Simulation summary

amorphous Sn64Al22Si9Zr5 oxide; r2SCAN (remark: a learned potential made the glass); ε_s: 13.3
amorphous Sn76W14Zn10 oxide; r2SCAN (remark: a learned potential made the glass); ε_s: 14.1